{"formula": "6-layer stack of BN in Ab Bc Ca Ab Ca Ab stacking", "case": "stacking listed bottom to top, anions in uppercase", "xc": "rev-vdW-DF2 with spin-orbit coupling", "remark": "not checked against measurements", "share of the valence band maximum on layer 6 from the bottom [%]": 0.00, "conduction band minimum relative to the vacuum above (at M) [eV]": -1.649, "share of the conduction band minimum on layer 1 from the bottom [%]": 2, "share of the conduction band minimum on layer 2 from the bottom [%]": 10, "share of the conduction band minimum on layer 3 from the bottom [%]": 24, "share of the conduction band minimum on layer 4 from the bottom [%]": 48}
{"formula": "a 6-layer stack of MoS2 in AbA BcB CaC BcB CaC BcB stacking", "case": "sites lettered from the bottom, anions in capitals", "xc": "rev-vdW-DF2 with spin-orbit coupling", "remark": "not checked against measurements", "share of the valence band maximum on layer 6 from the bottom [%]": 4, "conduction band minimum relative to the vacuum above (at 0.56 of the way from Γ to K) [eV]": -4.589, "share of the conduction band minimum on layer 1 from the bottom [%]": 15, "share of the conduction band minimum on layer 2 from the bottom [%]": 24, "share of the conduction band minimum on layer 3 from the bottom [%]": 22, "share of the conduction band minimum on layer 4 from the bottom [%]": 24}
{"formula": "6L WSe2 with layer sequence AbA–BcB–AbA–CaC–BcB–CaC (bottom to top)", "case": "stacking listed bottom to top, anions in uppercase", "xc": "r2SCAN+rVV10", "remark": "not checked against measurements", "share of the valence band maximum on layer 6 from the bottom [%]": 0.00, "conduction band minimum relative to the vacuum above (at 0.56 of the way from Γ to K) [eV]": -3.818, "share of the conduction band minimum on layer 1 from the bottom [%]": 1, "share of the conduction band minimum on layer 2 from the bottom [%]": 4, "share of the conduction band minimum on layer 3 from the bottom [%]": 14, "share of the conduction band minimum on layer 4 from the bottom [%]": 31}